{"formula": "bare Cu2O(111)", "case": "surface Cu atom (bonded to H and O, and to Si of the adsorbate; 0.7 Å below the adsorbate-free surface's top heavy atom) beside reacted trisilylamine (split into H8NSi3 (on Cu and O) and H (on Cu)), coverage 0.81 per nm²", "xc": "r²SCAN ΔSCF on r²SCAN+rVV10 geometries", "remark": "its lab check passed, but had no case like this; another termination may be more stable; the surface is metastable, as it has a lower form; other products may be lower; less sure for a transition metal in a compound", "core-level Cu 2p3/2 binding-energy shift (relative to the substrate's own line) [eV]": 0.62, "initial-state part of the Cu 2p3/2 shift (relative to the substrate's own line) [eV]": 0.17, "final-state (screening) part of the Cu 2p3/2 shift (relative to the substrate's own line) [eV]": 0.45}